First-principles data

1. tantalum substituting for cobalt at the coincidence interface between Si-terminated CoSi₂(111) and N-terminated WC-type TaN(0001), area per solute 0.86 nm², supercell with 7:12 surface cells, rotation angle 10.9°, in-plane strains in TaN of -2.2% and -2.2%: r2SCAN (remark: not checked against measurements; an idealized interface, with no sites tried inside the TaN; may depend strongly on the coverage; a lower structure may exist; the clean interface may be only metastable; the solute relaxes over 1 Å off that site) segregation energy from its most stable form, off the lattice sites beside an empty Co site, in bulk CoSi2 (negative if bound) (most stable site) -3.31 eV